Calculated properties

We ran DFT (PBEsol) on the band of the Si-N stretch of N bonded to two C and Si (mixed with the motion of the slab's own bonds; one mode per cell) at the reacting site after the step Hf(NEtMe)4 → Hf(NEtMe)3* + NEtMe* on Si(100)-p(2×2) (clean, buckled dimers) (simulation cell of 1.2 nm²) (remark: the product may have lower forms) and found that its mean bond distance of the stretching bonds is 1.750 Å.